Compound, Space group, Case, Method, Remark, Result
Zn6S3Se2Te, P3m1, -, hybrid DFT (HSE06), -, theoretical band gap Eg 1.24 eV
InGa2N3, Imm2, "biaxial ε∥ = -1%, (100) plane", DFT (PBEsol), -, lattice constant a 3.300 Å; unit cell dimension b 9.780 Å; lattice constant c 4.622 Å; mass per unit volume 6.597 g/cm³; ⟨dNN⟩ 1.965 Å; minimum first-shell distance around In 2.118 Å
ordered Hf0.5Zr1.5Ag, P4mm, -, hybrid DFT (HSE06), -, formation enthalpy -0.11 eV/atom
ordered Cd0.5Hg0.25Zn0.25S, P3m1, -, r2SCAN+D3(BJ), -, theoretical band gap Eg 1.04 eV
YPd5Ga, P4/mmm, -, DFT (PBEsol), -, electrical resistivity at 300 K 10.8 μΩ-cm
ordered Mg0.25Cd0.5Zn0.25O, Pmm2, -, DFT (LDA), -, theoretical band gap Eg 0.37 eV
HfZr4TiSn2, C2/m, -, GAM, -, "N(E) within ~0.4 eV of EF 1.284 states/eV per atom; energy of mixing ΔE_mix (reference states: Zr5TiSn2 and Hf5TiSn2, both in space group I4/mmm) 1.160 meV per atom"
ordered Ba2AgAs0.5P0.5, P2/m, -, DFT (r2SCAN), -, formation enthalpy -0.81 eV/atom
Mn2FeSn, F-43m, -, DFT (r2SCAN), -, atomic volume 15.0 Å3/atom
TaAuPtNi, I-4m2, -, hybrid DFT (HSE06), -, N(E) within ~0.2 eV of EF 0.525 states/eV per atom; average vF 3.041 10⁵ m/s
Al4Se4BrClI2, P1, -, SG4, doubtful, conduction-band effective mass 0.41 m₀
Ba2SbBr, R-3m, -, DFT (PBEsol), -, lowest q = 0 optical phonon frequency ν_opt (minus sign if imaginary) 63.56 cm^-1